formula	space group	system	method	result
Zn2HgCaS4	I-42m, No. 121	-	an optimally tuned hybrid (PBE-based, with a spin-orbit correction)	calculated optimally tuned hybrid-functional separation between the lowest direct gap and the fundamental gap 0.00 eV
SbSiTe3	R-3	-	an optimally tuned hybrid (PBE-based, with a spin-orbit correction)	calculated optimally tuned hybrid-functional separation between the lowest direct gap and the fundamental gap 0.00 eV
BeCu2GeSe4	I-4, No. 82	-	an optimally tuned hybrid (PBE-based, with a spin-orbit correction)	calculated optimally tuned hybrid-functional separation between the lowest direct gap and the fundamental gap 0.09 eV
P2Cl4	P21/c	-	an optimally tuned hybrid (PBE-based)	calculated optimally tuned hybrid-functional separation between the lowest direct gap and the fundamental gap 0.00 eV; tuned fraction of short-range exact exchange 42.3 %; spatial spread of the Wannier orbital on which the hybrid functional is tuned 7.18 Å²
TlLa3O6	Cmc21	-	an optimally tuned hybrid (PBE-based, with a spin-orbit correction)	calculated optimally tuned hybrid-functional separation between the lowest direct gap and the fundamental gap 0.15 eV
Ag3AsO4	P-3m1	permittivity: HSE06	an optimally tuned hybrid (PBE-based, from HSE06's permittivity, with a spin-orbit correction)	calculated optimally tuned hybrid-functional separation between the lowest direct gap and the fundamental gap 0.48 eV
GaSe2	P-1, No. 2	-	an optimally tuned hybrid (PBE-based, with a spin-orbit correction)	calculated optimally tuned hybrid-functional separation between the lowest direct gap and the fundamental gap 0.03 eV